Computed values

Task: estimate the GGA-PBEsol result for the band of the bend of OH bonded to Si (mixed with the motion of the slab's own bonds; the lower in wavenumber of 2 such; one mode per cell) at the reacting site after the step O-H* + SiH2I2 → O-SiH2I* + HI on α-cristobalite SiO2(101) with 4.9 single silanols per nm² (1.6 nm² cell) (remark: not checked against measurements; the product may have lower forms; less sure, as it couples to atoms that were held; rough, from few k-points).
Answer: in-plane IR intensity per cell (x + y) 230 km/mol

Task: estimate the GGA-PBEsol result for the band of the symmetric C-H stretch of CH3 bonded to Si (3 modes per cell) at the reacting site after the step Si-H* + SiMe3(NMe2) → Si-SiMe3* + HNMe2 on H-terminated Si(110) (one H per surface Si atom) (1.3 nm² cell) (remark: not checked against measurements; the product may have lower forms; rough, from few k-points).
Answer: in-plane IR intensity per cell (x + y) 10 km/mol